With MACE-MPA-0 (machine-learned potential), we obtain for monoclinic Li2ScYS4 in C2/m a volume of 19 Å³/atom.